Simulation summary

formula & symmetry & theory & result \\
\hline
C2H4Sb4 & Cc & HSE06+D3 & mass per unit volume 4.208 g/cm3; average nearest-neighbor distance ⟨d$_{NN}$⟩ 1.662 Å; a 6.881 Å; lattice constant b 16.19 Å; c 7.436 Å; lattice angle β of the conventional cell 101.0 deg \\
orthorhombic BaMg$_{5}$Hg$_{2}$ & Immm & r²SCAN & mass per unit volume 5.209 g/cm3; average nearest-neighbor distance ⟨d$_{NN}$⟩ 2.908 Å; a 4.552 Å; lattice constant b 8.342 Å; c 11.08 Å; average distance from the Hg site to its 7 nearest neighbors 2.891 Å \\
tetragonal Au$_{8}$Li & I4/mmm & r²SCAN & mass per unit volume 17.14 g/cm3; average nearest-neighbor distance ⟨d$_{NN}$⟩ 2.841 Å; a 8.713 Å; c 4.038 Å; average distance from the Au site to its 12 nearest neighbors 2.894 Å \\
Ba4AsS3 & Pm-3m & r²SCAN & mass per unit volume 4.390 g/cm3; average nearest-neighbor distance ⟨d$_{NN}$⟩ 3.242 Å; a 6.483 Å; average distance from the S site to its 6 nearest neighbors 3.242 Å \\
cubic SbS & F-43m & rVV10 & mass per unit volume 3.873 g/cm3; average nearest-neighbor distance ⟨d$_{NN}$⟩ 2.777 Å; a 6.413 Å; d$_{min}$(Sb–any atom) 2.777 Å \\
Pd2AuCuSn4 & P312 & r²SCAN & mass per unit volume 9.659 g/cm3; average nearest-neighbor distance ⟨d$_{NN}$⟩ 2.708 Å; a 7.176 Å; c 10.97 Å \\
trigonal BaCuO$_{6}$I & P-31c & r²SCAN & mass per unit volume 5.258 g/cm3; average nearest-neighbor distance ⟨d$_{NN}$⟩ 1.984 Å; a 5.182 Å; c 11.51 Å \\
orthorhombic FeNi$_{3}$Ag & Cmcm & GGA-PBEsol & mass per unit volume 9.527 g/cm3; average nearest-neighbor distance ⟨d$_{NN}$⟩ 2.502 Å; a 3.694 Å; lattice constant b 17.49 Å; c 3.667 Å; average distance from the Ni site to its 12 nearest neighbors 2.549 Å \\
orthorhombic TaW$_{3}$Ir$_{2}$ & Cmmm & r²SCAN & mass per unit volume 19.74 g/cm3; average nearest-neighbor distance ⟨d$_{NN}$⟩ 2.724 Å; a 3.916 Å; lattice constant b 3.920 Å; c 12.24 Å; average distance from the Ir site to its 14 nearest neighbors 2.933 Å \\
BaLa2FeO6 & R-3 & r²SCAN & mass per unit volume 6.286 g/cm3; average nearest-neighbor distance ⟨d$_{NN}$⟩ 2.082 Å; a 6.174 Å; c 13.61 Å; average distance from the La site to its 6 nearest neighbors 2.457 Å \\
Fe6IrSi & R-3m & r²SCAN & mass per unit volume 9.520 g/cm3; average nearest-neighbor distance ⟨d$_{NN}$⟩ 2.464 Å; a 4.080 Å; c 20.16 Å; average distance from the Si site to its 8 nearest neighbors 2.492 Å \\
hexagonal SnNbMo$_{2}$S$_{8}$ & P-6m2 & r2SCAN+D3(BJ) & mass per unit volume 4.726 g/cm3; average nearest-neighbor distance ⟨d$_{NN}$⟩ 2.464 Å; a 3.314 Å; c 24.38 Å; average distance from the Sn site to its 6 nearest neighbors 2.517 Å \\